1. Al6C3N2 (space group R-3m, No. 166), substitutional Cu impurity at the Al site (next to 3 C), 4.17% Cu-doped: PBE0 calculated gap between filled and empty levels 0.000 eV
2. Sn4PbSTe4 (space group I4/mmm, No. 139): LDA (VWN) calculated gap between filled and empty levels 0.000 eV
3. MgCa4S5 (space group Immm, No. 71), neutral vacant Ca site (site 2 of 2), supercell size: 30 atoms: DD-r2SCANH calculated gap between filled and empty levels 0.000 eV
4. Sn2HgSr4 (space group R-3m, No. 166): DFT (PBEsol) calculated gap between filled and empty levels 0.032 eV
5. Pt4Ti4GeSi3 (space group R3m, No. 160), neutral Pt antisite on the Ti site (site 1 of 4), supercell size: 36 atoms: HSE06 hybrid DFT calculated gap between filled and empty levels 0.606 eV
6. ordered Cd0.75Hg0.25Se (space group Pm, No. 6), neutral Cd antisite on the Hg site, 32-atom supercell under -1.2% (100) biaxial strain ({0001} of the parent hexagonal lattice): DFT (PBEsol) calculated gap between filled and empty levels 0.179 eV
7. stannite-type ZnCu2GeS4, substitutional Fe impurity at the Cu site, substitution level 1/10: HISS calculated gap between filled and empty levels 1.579 eV, net spin moment of the cell 3 μB, largest spin moment on one atom 2.719 μB
8. WRb3O3F3 (space group R3, No. 146), substitutional P impurity at the O site, substitution level 1/9: HSE06 hybrid DFT calculated gap between filled and empty levels 1.499 eV, net spin moment of the cell 1 μB, largest spin moment on one atom 0.481 μB
9. Mg3BN3 (space group P4/mmm, No. 123), substitutional C impurity at the N site (6-fold site), substitution level 1/24: DFT (PBEsol) calculated gap between filled and empty levels 0.000 eV
10. AlGa3N2P2 (space group Amm2, No. 38), substitutional Pb impurity at the Al site, substitution level 1/4: r2SCAN+rVV10 calculated gap between filled and empty levels 0.000 eV
11. tetragonal spinel GeCu2O4, substitutional In impurity at the Cu site, substitution level 1/8: BEEF-vdW (remark: doubtful: the moment doesn't fit the electron count, so bands are partly filled on this k-mesh) calculated gap between filled and empty levels 0.000 eV
12. ordered Zr0.5Ti0.5I2, neutral Ti antisite on the Zr site in a sheet, supercell size: 36 atoms: HISS (remark: doubtful) calculated gap between filled and empty levels 0.434 eV
13. InBiTe3 (space group P-1, No. 2), neutral Bi antisite on the Te site (next to 3 Bi), supercell size: 30 atoms: rVV10 calculated gap between filled and empty levels 0.000 eV
14. Mo4SSe5Te2 (space group P1, No. 1), neutral vacant Mo site (site 2 of 4), supercell size: 24 atoms: DFT-LDA calculated gap between filled and empty levels 0.000 eV
15. Ta2NbVN4 (space group P-6m2): HSE06 hybrid DFT calculated gap between filled and empty levels 0.000 eV
16. Al2Ga5P4Sb3 (space group Cm, No. 8), substitutional Ge impurity at the Sb site (site 2 of 3), substitution level 1/9: DFT-LDA calculated gap between filled and empty levels 0.000 eV
17. SnCdCu2S2Se2 (space group Fmm2, No. 42): HISS calculated gap between filled and empty levels 1.488 eV
18. ordered Sc0.2Al0.8N (space group Cm, No. 8), substitutional Si impurity at the N site (site 4 of 5), substitution level 1/15: DD-r2SCANH calculated gap between filled and empty levels 1.984 eV, net spin moment of the cell 1 μB, largest spin moment on one atom 0.281 μB
19. Nb3Ta3AsP5 (space group P1, No. 1), substitutional Ti impurity at the Ta site (next to 4 As and 2 P), substitution level 1/12: HSE06 hybrid DFT calculated gap between filled and empty levels 0.000 eV
20. CoBaSO (space group P2_1/m, No. 11), substitutional Na impurity at the Ba site, substitution level 1/8: DFT (PBEsol) calculated gap between filled and empty levels 0.000 eV
21. Al4In2P3As3 (space group P3m1, No. 156), substitutional Ge impurity at the In site (next to 3 As and 1 P), substitution level 1/8: HSE06 hybrid DFT calculated gap between filled and empty levels 0.000 eV
22. BiAgCa (space group Cmc2_1, No. 36), neutral interstitial Cu atom, supercell size: 24 atoms: DFT-LDA calculated gap between filled and empty levels 0.000 eV
23. Hg2GeTe4 (space group I-4, No. 82), substitutional Au impurity at the Hg site (site 2 of 2), substitution level 1/10: SCAN calculated gap between filled and empty levels 0.000 eV
24. ZnGeO3 (space group Pnma), Fe substituting for Zn, 1 in 8: HISS calculated gap between filled and empty levels 2.927 eV, net spin moment of the cell 4 μB, largest spin moment on one atom 3.588 μB